DFT results

According to PBE, Si4Ta3Zr (Pm) (shear strain of +5.4% between the [001] and [010] directions) has a N(E) within ~0.2 eV of E_F of 0.465 states/eV per atom.
At the WC level, rhombohedral tetraaluminium tricarbide (R-3m) shows a directionally averaged hole effective mass (harmonic mean) of 0.731 m₀.